Computed values

formula	theory	bulk modulus [GPa]
L21 Co2FeAl	r²SCAN	205